Computed values

Formula  System  Functional  Remark  Result
Si(100)-(2×1) slab fully Cl-capped at the dimers, one Cl per dimer atom  etch step (*Si)2SiCl2 + Cl2(g) → (*Si)SiCl3 + *SiCl (Cl2 breaking the Si-Si back bond; once the site has reacted with 1 Cl2), 1.18 nm² cell  ωB97M-V//r2SCAN+rVV10  not checked against measurements; includes the strain of a crowded layer  E_ads before reaction (negative = bound) -0.21 eV; reaction energy relative to the separated reactants -2.90 eV
α-cristobalite SiO2(101) with 4.9 single silanols per nm²  reaction Al-O-H* + HfCl4 → Al-O-HfCl3* + HCl (next cycle's ligand exchange; following O-H* + AlMe3 → O-AlMe2* + CH4 and then O-AlMe2* + H2O → O-AlMe(OH)* + CH4 and then O-AlMe(OH)* + H2O → O-Al(OH)2* + CH4; the grafted Al is bonded to one O and one OH of the surface), 1.63 nm² cell  ωB97M-V//r2SCAN+rVV10  not checked against measurements  E_ads before reaction (negative = bound) -1.83 eV; energy of the separated products relative to the separated reactants -0.49 eV; ΔE_rxn from the separated reactants to the separated products, at the most favourable site found -0.70 eV; reaction energy ΔE, separated reactants → adsorbed products (before desorption) -0.81 eV; desorption energy E_des (gaseous product) 0.32 eV
Cl-covered Si0.5Ge0.5(001)-2×1, strained to the lattice of Si (−2.0%)  reaction GeH4(g) + Cl* → H* + GeH3Cl(g) (exchange with a surface group; the two bonds swap partners) at a surface Si atom, 2.36 nm² cell  ωB97M-V//r2SCAN+rVV10 with a CCSD(T) cluster correction  not checked against measurements; one random arrangement of the alloy  E_ads before reaction (negative = bound) -0.14 eV; energy of the separated products relative to the separated reactants 0.24 eV; reaction energy ΔE, separated reactants → adsorbed products (before desorption) 0.05 eV; desorption energy E_des (gaseous product) 0.19 eV
β-Si3N4(0001) with 6.0 NH2 and 6.0 NH per nm²  etch step (*N)2(*NH)Si(SH) + HF(g) → (*N)2(*NH)SiF + H2S(g) (HF replacing SH), 1.50 nm² cell  HSE06-D3(BJ)//r2SCAN+rVV10  not checked against measurements  adsorption energy E_ads before reaction (negative = exothermic) -0.45 eV; ΔE_rxn with reactants and products at infinite separation -0.71 eV; energy of the adsorbed products relative to the separated reactants -1.04 eV; desorption energy E_des of the volatile product 0.32 eV
a-InGaZnO₄ with 6.9 OH/nm²  reaction O-AlMe(OiPr)* + H2O → O-Al(OH)(OiPr)* + CH4 (co-reactant's ligand exchange; following O-H* + AlMe2(OiPr) → O-AlMe(OiPr)* + CH4; the grafted Al is bonded to two O of the surface), 1.16 nm² cell  RPBE//r2SCAN+rVV10  not checked against measurements; one patch of a glass that a learned potential made  E_ads before reaction (negative = bound) -0.23 eV; energy of the separated products relative to the separated reactants -1.34 eV; reaction energy ΔE, separated reactants → adsorbed products (before desorption) -1.17 eV; desorption energy E_des (gaseous product) -0.17 eV
H-precovered 4H-SiC(0001) surface with bilayer steps, bare only where the reaction needs open sites  reaction SiH2Cl2(g) → SiHCl2* + H* (dissociative adsorption; SiHCl2 goes to the C atom and H to the Si atom) at an atom of a step's edge and a top atom bonded to it (bare C and bare Si), 2.62 nm² cell  ωB97M-V//r2SCAN+rVV10  not checked against measurements  E_ads before reaction (negative = bound) -0.78 eV; reaction energy from separated reactants to product -2.82 eV
Ge(111), with one H on each top Ge atom  etch step (*Ge)3GeH + HCl(g) → (*Ge)2GeHCl + *GeH (HCl breaking the Ge-Ge back bond), 1.25 nm² cell  rev-vdW-DF2//r2SCAN+rVV10  not checked against measurements  adsorption energy E_ads before reaction (negative = exothermic) -0.15 eV; product energy relative to the separated reactants 0.36 eV
otherwise clean (10-10)-oriented AlN surface  reaction In(CH3)3(g) + NH2* → NH(In(CH3)2)* + CH4(g) (exchange with a surface group; the two bonds swap partners) at a surface Al atom, a neighbouring N bears H, 1.23 nm² cell  r2SCAN+rVV10  not checked against measurements; the reference surface relaxed to a lower form; the surface rearranged as it relaxed  E_ads before reaction (negative = bound) -2.45 eV